Calculated properties

HSE (33% exact exchange) run on sodium-doped SnSe with a dopant concentration of 10^20.15 cm⁻³, grown at 490 °C and anion share 1 finished: acceptor energy level = 0.00300 eV
HSE06 with charged-cell correction run on WSe2, doped with 10^20.65 cm⁻³ Ta, grown at 1000 °C with anion share 0.6 finished: acceptor energy level = 0.151 eV
VASP (PBEsol with hybrid band edges) run on indium-doped SnO2 with a dopant concentration of 10^18 cm⁻³, grown at 1000 °C and anion share 1 finished: acceptor energy level = 0.237 eV
HSE06 with charged-cell correction run on niobium-doped WS2 with a dopant concentration of 10^19.8 cm⁻³, grown at 1100 °C and anion share 0.76 finished: acceptor energy level = 0.177 eV
VASP (PBEsol with hybrid band edges) run on magnesium-doped GaN with a dopant concentration of 10^15.8 cm⁻³, grown at 1250 °C with anion share 0.9 and a hydrogen partial pressure of 10^0 bar (remark: hydrogen from H2 or its compound with the anion, whichever gives it the lower chemical potential) finished: acceptor energy level = 0.529 eV
HSE06 with PBEsol spin-orbit and vibrational shifts run on lithium-doped Cu2O with a dopant concentration of 10^18.5 cm⁻³, grown at 1100 °C and anion share 0.3 finished: acceptor energy level = 0.145 eV
HSE (33% exact exchange) with PBEsol spin-orbit shift run on lithium-doped CdTe with a dopant concentration of 10^20.7 cm⁻³, grown at 1000 °C and anion share 0.98 finished: acceptor energy level = 0.0498 eV
HSE06 with PBEsol spin-orbit shift run on crystal of CuScO2 with magnesium doping of 10^19.5 per cm³, thermally annealed at 250 °C following 250 °C growth at anion share 1 and copper share 0.5 under hydrogen at 10^−0.5 bar (remark: hydrogen from H2 or its compound with the anion, whichever gives it the lower chemical potential) finished: acceptor energy level = 0.256 eV
VASP (PBEsol) run on CuGaSe2:K ([K] = 10^15 cm⁻³, growth temperature 350 °C, anion share 1, Cu share 0.9) finished: acceptor energy level = 0.0408 eV, dopant supersaturation = 0.956 eV
HSE (33% exact exchange) with PBEsol spin-orbit shift run on GaSb, doped with 10^19.35 cm⁻³ Zn, grown at 690 °C with anion share 0.72 and 10^−2 bar of hydrogen, annealed at 450 °C finished: acceptor energy level = 0.0106 eV
VASP (PBEsol with hybrid band edges) run on GeO2, doped with 10^15.6 cm⁻³ Al, grown at 1300 °C with anion share 0.4 and 10^−2.5 bar of hydrogen, annealed at 700 °C (remark: hydrogen from H2 or its compound with the anion, whichever gives it the lower chemical potential) finished: acceptor energy level = 0.313 eV
VASP (PBEsol) run on CuGaO2:Mg ([Mg] = 10^17.1 cm⁻³, growth temperature 1100 °C, anion share 0.62, Cu share 1) finished: acceptor energy level = 0.452 eV, log10(compensating charge concentration [cm^-3]) = 17.46
HSE (33% exact exchange) with charged-cell correction run on GaP, doped with 10^17.75 cm⁻³ C, grown at 1000 °C with anion share 0 and 10^−2 bar of hydrogen, annealed at 500 °C finished: acceptor energy level = 0.0393 eV
HSE06 with charged-cell correction run on solid solution of 30 mol% MoS2 in WS2, Ta-doped at a level of 10^20.7 cm⁻³, grown under hydrogen (10^−2 bar, 1100 °C, anion share 0.75) and thermally annealed at 500 °C (remark: hydrogen from H2 or its compound with the anion, whichever gives it the lower chemical potential) finished: acceptor energy level = 0.185 eV
VASP (PBEsol) run on CuAlO2:Li ([Li] = 10^19.3 cm⁻³, growth temperature 700 °C, anion share 1, Cu share 0) finished: acceptor energy level = 0.541 eV, log10(compensating charge concentration [cm^-3]) = 14.09, log10 dopant solubility [cm^-3] = 20.37, dopant supersaturation = -0.244 eV
HSE (33% exact exchange) with charged-cell correction run on zinc-doped InP with a dopant concentration of 10^16.72 cm⁻³, grown at 850 °C and anion share 0.48 finished: acceptor energy level = 0.0341 eV
HSE (33% exact exchange) with charged-cell correction run on GaAs, doped with 10^19.85 cm⁻³ Be and 10^18.8 cm⁻³ Te, grown at 1000 °C with anion share 0.65 and 10^−1 bar of hydrogen, annealed at 475 °C finished: acceptor energy level = 0.0205 eV
HSE (33% exact exchange) with PBEsol spin-orbit shift run on CuI, doped with 10^15 cm⁻³ Li, grown at 200 °C with anion share 0.8 finished: acceptor energy level = 0.150 eV
HSE06 defect energies run on cadmium-doped GaSe with a dopant concentration of 10^18.2 cm⁻³, grown at 900 °C and anion share 1 finished: acceptor energy level = 0.256 eV
HSE (33% exact exchange) with charged-cell correction run on germanium-doped GaAs with a dopant concentration of 10^17.9 cm⁻³, grown at 1000 °C and anion share 0 finished: acceptor energy level = 0.0522 eV
HSE (33% exact exchange) with charged-cell correction run on magnesium-doped GaP with a dopant concentration of 10^17.35 cm⁻³, grown at 1000 °C and anion share 0.75 finished: acceptor energy level = 0.0392 eV
HSE06 with charged-cell correction run on aluminum-doped 4H-SiC with a doping concentration of 10^20.2 cm⁻³, annealed at 1200 °C after growth at 2000 °C, an anion share of 1 and a hydrogen pressure of 10^−1 bar (remark: hydrogen from H2 or its compound with the anion, whichever gives it the lower chemical potential) finished: acceptor energy level = 0.213 eV
HSE (33% exact exchange) with PBEsol spin-orbit shift run on solid solution of 30 mol% MgTe in ZnTe, Li-doped at a level of 10^18.3 cm⁻³, grown under hydrogen (10^0 bar, 1000 °C, anion share 0.75) and thermally annealed at 450 °C finished: acceptor energy level = 0.0935 eV
HSE with 33% exact exchange run on CuInSe2:Zn ([Zn] = 10^18 cm⁻³, growth temperature 400 °C, anion share 1, Cu share 1) finished: acceptor energy level = 0.0386 eV
HSE (33% exact exchange) with PBEsol spin-orbit shift run on solid solution of 40 mol% AlAs in GaAs, Mg-doped at a level of 10^18.2 cm⁻³, grown under hydrogen (10^−1 bar, 500 °C, anion share 0.85) and thermally annealed at 400 °C finished: acceptor energy level = 0.0418 eV
HSE (25% exact exchange in Si, 33% in Ge) run on co-doped GeSi alloy (Si fraction: 42%, Ga doping: 10^20.2/cm³, Sn doping: 10^20/cm³, growth conditions: 900 °C and 10^0 bar hydrogen) finished: acceptor energy level = 0.0273 eV
HSE (33% exact exchange) run on GaN with 26% AlN, doped with 10^15 cm⁻³ Mg, grown at 800 °C with anion share 1 and 10^0 bar of hydrogen, annealed at 800 °C (remark: hydrogen from H2 or its compound with the anion, whichever gives it the lower chemical potential) finished: acceptor energy level = 0.577 eV
HSE (33% exact exchange) with PBEsol spin-orbit shift run on ZnSe grown in a hydrogen ambient (10^−1 bar, 1000 °C, anion share 1) with Na at a doping level of 10^20.7 cm⁻³ and given a post-growth anneal at 500 °C finished: acceptor energy level = 0.0820 eV